First-principles data

formula & space group & system & theory & remark & surface energy γ [J/m2] \\
\hline
intermetallic Y$_2$ThNi$_2$(0 0 1) slab & C2/m, No. 12 & no spin & r²SCAN & - & 0.92 \\
aluminum fluoride AlF$_4$ & I4$_1$/amd, No. 141 & (1 0 1) surface plane & r²SCAN & may be polar & 0.93 \\
Ga5Al3SiO14 & Cm & (010) surface & r²SCAN & - & 1.76 \\
nickel zinc arsenide Ni$_4$Zn$_5$As$_4$ & P$\bar{4}$3m, No. 215 & (3 1 0) surface plane, no spin & r²SCAN & - & 0.73 \\
SrCaLaCu$_2$ZnSi$_3$(1 3 $\bar{2}$) slab & C2/m, No. 12 & - & r²SCAN & - & 1.00 \\
Co2AlSi3 & Pn-3m & (221) surface, no spin & r²SCAN & - & 1.86 \\
zinc platinum oxide Zn$_2$PtO$_4$ & P2/c, No. 13 & (1 0 $\bar{1}$) surface plane & r²SCAN & - & 1.18 \\
ordered Mg$_{0.5}$Cd$_{0.5}$S(1 0 0) slab & Pna2$_1$, No. 33 & - & r²SCAN+rVV10 & - & 0.63 \\
intermetallic Ir$_6$BeGa$_4$Al(0 0 1) slab & P4mm, No. 99 & - & r²SCAN & - & 1.79 \\
Zr$_5$CN$_4$(21$\bar{3}$0) slab & P6$_3$/mmc, No. 194 & - & r²SCAN & - & 2.41 \\
ZnAu2O4 & Fddd & (001) surface & r²SCAN & may be polar & 1.12 \\
Sr$_{16}$Bi$_7$PdSc$_7$HfO$_{48}$(1 $\bar{1}$ 1) slab & P$\bar{1}$, No. 2 & - & r²SCAN & may be polar & 1.30 \\
iron aluminum silicide Fe$_4$AlSi$_3$ & R3, No. 146 & (10$\bar{1}$4) surface plane & r²SCAN & - & 2.17 \\
ordered Cd$_{0.5}$Zn$_{0.5}$In$_2$Se$_2$S$_2$(1 0 0) slab & F$\bar{4}$3m, No. 216 & - & r²SCAN+rVV10 & may be polar & 0.70 \\
Sr$_3$SnSeS$_3$(0 1 0) slab & Cm, No. 8 & - & r²SCAN & - & 0.51 \\
NaSbSe$_2$(0 0 1) slab & C2/c, No. 15 & - & r²SCAN+rVV10 & - & 0.32 \\
Sc$_2$Zr$_3$HgB$_8$Bi(0001) slab & P3m1, No. 156 & - & r²SCAN & - & 0.25 \\
hP6-tungsten diboride(11$\bar{2}$0) slab & - & - & r²SCAN & - & 3.63 \\
Lu$_5$MgSc$_5$SiO$_{18}$(0 0 1) slab & Cm, No. 8 & - & r²SCAN & - & 0.99 \\
Ca2ZrO4 & Pmc21 & (010) surface & r²SCAN & - & 1.14 \\
Hf$_6$C$_2$N$_5$(0 0 1) slab & C2/m, No. 12 & - & r²SCAN & - & 0.38 \\
titanium vanadium nitride TiV$_2$N$_3$ & C2/m, No. 12 & (1 3 1) surface plane & r²SCAN & - & 1.42 \\
iridium diarsenide(1 0 $\bar{2}$) slab & P2/c, No. 13 & - & r²SCAN & may be polar & 1.58 \\
intermetallic NbCu$_2$Au$_{15}$In$_2$(0 1 1) slab & C2/m, No. 12 & - & r²SCAN & - & 0.92 \\